Zn2Ag4Ca3Sr3 [C2/m]
functional: rev-vdW-DF2
remark: doubtful: it includes the strain energy of another functional's geometry
mixing energy relative to Ca3Ag2Zn and Sr3Ag2Zn in the Cmmm structure: 17.21 meV per atom